Computed values

We ran DFT (PBE) on B20 ruthenium monosilicide and found that its volume is 13.3 Å³ per atom.
We ran PET-OMAD-S (machine-learned potential) on W7Mo [C2/m] and found that its volume is 15.7 Å³ per atom.